First-principles data

Q: What does LAK give for Cr1 Fe1 Se6 Sr2 [Fm-3m] (pressure: 8 GPa)?
A: The electronic density of states near the Fermi level (within about 0.2 eV) is 0.527 states/eV per atom, the DOS spin polarization near EF is 27.42 % and the maximum site-projected spin moment is 3.220 Bohr magnetons.

Task: estimate the hybrid DFT (HSE06) result for Br1 F2 Na1 [R-3m] (under biaxial strain of -3.6% in the (0001) plane).
Answer: calculated bandgap 2.92 eV